Simulation summary

r2SCAN on r2SCAN+rVV10 geometries run on hydroxylated (-111) face of monoclinic-phase HfO2 bearing 2.3 terminal and 2.3 bridging OH groups per square nanometer, surface Hf atom (bonded to 6 O and H; 1.6 Å below the adsorbate-free surface's top heavy atom) beside intact adsorbed SiHMe3, areal coverage of 0.76 per square nanometer finished: atoms-in-molecules (AIM) charge on Hf in the ground state = 2.64 e, QTAIM charge of Hf in the presence of the core hole, including the hole's charge = 2.77 e